DFT results

r2SCAN gives hexagonal Fe3Pt3SbAs2 [P-62m, no. 189] (remark: doubtful: it includes the strain energy of another functional's geometry) an excess enthalpy over a mechanical mixture of P-62m FePtAs and P-62m FePtSb of 1.030 meV/atom.
PBE predicts that Fe3Pt3Sb2As [P-6] (remark: doubtful: the cell and its end members may not have kept one structure) has an excess enthalpy over a mechanical mixture of P-62m FePtAs and P-62m FePtSb of 2.177 meV/atom.